DFT results

Te2SeO7(110) surface (No. 31) was studied in r2SCAN+rVV10, where its γ_surf equals 0.5 J/m2.

Within r2SCAN+rVV10, SiTe(0001) surface (No. 160) is found to have a γ_surf of 0.4 J/m2.

Within r²SCAN, the (105) surface of ThCr2Si2-type SrPd2Sb2 (I4/mmm) is found to have a γ_surf of 0.6 J/m2.

Ga3Ca7N2(001) surface (No. 65) was studied in r²SCAN, where its γ_surf equals 0.8 J/m2.

V2ZrO6(010) surface (No. 8) was studied in r2SCAN+U (remark: perhaps lowered by a distortion), where its γ_surf equals 0.9 J/m2.

Within r²SCAN, Ti6O2N(2-1-11) surface (No. 162) is found to have a γ_surf of 1.9 J/m2.

Within r²SCAN, Ag4TeSe(102) surface (No. 4) is found to have a γ_surf of 0.3 J/m2.

PdSe(120) surface (No. 84) was studied in r2SCAN+rVV10, where its γ_surf equals 0.9 J/m2.